DFT results

According to PBE0+SOC, monoclinic aluminum orthoniobate [C2/m, #12] (under uniaxial strain of +1.5% in the [010] direction) has a theoretical lowest direct bandgap of 6.077 eV.
According to hybrid DFT (HSE06), monoclinic RbAgO2 [C2/c, #15] has a theoretical lowest direct bandgap of 3.164 eV.
At the ωB97X level, GaAl2PAs2 [P3m1] shows a theoretical lowest direct bandgap of 6.792 eV.
According to HISS, monoclinic Sr2Sb2O5 [C2/m, #12] has a theoretical lowest direct bandgap of 3.331 eV and a harmonic mean of the directional hole effective masses of 0.610 m_e.